When tetragonal SrAgInF6 (No. 102) is calculated with r²SCAN, the distance between the nearest indium and fluorine atoms is 2.08 Å, the distance between the nearest strontium and fluorine atoms is 2.38 Å and the distance between the nearest silver and fluorine atoms is 2.40 Å.